Compound; System; Theory; Remark; Emission peak if radiative (hole capture at charge -1) [eV]
bixbyite scandium oxide; As substituting for O (As_O); r2SCAN with HSE06 band edges; "such peaks were too low in GaN; this method missed its lab check on levels"; 2.50